Simulation summary

Formula; Space group; Functional; Remark; Formation energy referenced to the I4/mmm phases of Ba2NiO4 and Sr2NiO4 [meV per atom]
Ba3 Ni2 O8 Sr1; Amm2, orthorhombic; r2SCAN; doubtful: it includes the strain energy of another functional's geometry; 2.873